Calculated properties

When Hf2GaGe in P21/m is calculated with r2SCAN, the total DOS at the Fermi energy calculated with SOC is 0.36 per eV per atom.
When NiRh2Sn4 in C2/m, no. 12 is calculated with r2SCAN, the total DOS at the Fermi energy calculated with SOC is 0.38 per eV per atom.